DFT results

At the DFT (r2SCAN) level, Sr2IrNbO6 in C2/m shows a static dielectric constant of 22.1.